Crystal  Space group  Theory  Electron effective mass m* [m_e]
SrEu(OH)$_{2}$I$_{2}$  Cm, No. 8  DFT-r2SCAN  0.33
BiBrCl$_{4}$  C2/c, No. 15  r²SCAN+rVV10  1.80
K$_{2}$PuSbS$_{4}$  P2/m, No. 10  r²SCAN+rVV10  9.60
CdGa$_{2}$TeSe$_{3}$  P1, No. 1  r²SCAN+rVV10  0.17
Rb2Y2PtO6  C2/m  DFT-r2SCAN  6.10
C$_{9}$H$_{11}$FN$_{6}$O$_{2}$  P$\bar{1}$, No. 2  r²SCAN+rVV10  4.10
Li3Tl3MnCl8  R-3m  r²SCAN+U+rVV10  0.44
Rb2Gd2Te3S  P3m1  r²SCAN+rVV10  0.66